Computed values

At the HISS level, a regular Si-O bond near the interface of SiO2 on the polar faces of 4H-SiC (0.1 Å into the amorphous SiO2 from interface 1, the Si face, (0001), of 4H-SiC against SiO2, total charge 0, reaction: Si-O + H2O → Si-OH + H-O) (remark: one path at one site in one model; the bonds that change differ from those named; not checked against measurements) shows an energy of the reaction-path starting point relative to the neutral site and H2O at infinite separation of -2.93 eV, an ETS relative to neutral site + H2O(g) of 2.54 eV and an energy of the final state with respect to the neutral site plus free H2O of 2.29 eV.

At the HISS level, a pristine In–O bond near the a-SiO2/a-InGaZnO4 interface (structural model 2) (0.4 Å into the amorphous SiO2 from interface 1, total charge 0, reaction: In-O + H2O → In-OH + H-O) (remark: one path at one site in one model; the bonds that change differ from those named; an end point may not be fully relaxed; may include a change elsewhere in the stack; the start differs between HSE06 and r2SCAN; not checked against measurements) shows an energy of the reaction-path starting point relative to the neutral site and H2O at infinite separation of -0.24 eV.